First-principles data

Task: estimate the B3LYP-D4/C-PCM result for the third transition state in the aqueous cleavage of the Si-P bond of SiH2(OH)-PH2 (a cluster model of phosphorus-doped silicon) by F⁻ (3 further explicit waters, etchant at 1 mol/L, associative path; at this point: H transfer).
Answer: silicon–phosphorus separation along the bond to the leaving group 4.001 Å and magnitude of the imaginary frequency ν‡ 1065 1/cm

Q: What does B3LYP-D4/C-PCM give for the first intermediate in the aqueous cleavage of the Si-P bond of SiH2(OH)-PH2 (a cluster model of phosphorus-doped silicon) by OH⁻ (3 further explicit waters, etchant at 1 mol/L, associative path; at this point: adduct)?
A: The silicon–phosphorus separation along the bond to the leaving group is 2.477 Å.

Q: What does B3LYP-D4/C-PCM give for the second transition state in the aqueous oxidation of the Si-P bond of SiH2(OH)-PH2 (a cluster model of phosphorus-doped silicon) by H2O2 (3 further explicit waters, etchant at 1 mol/L, multistep oxidation; at this point: H transfer)?
A: The silicon–phosphorus separation along the bond to the leaving group is 2.295 Å and the magnitude of the imaginary frequency ν‡ is 514 1/cm.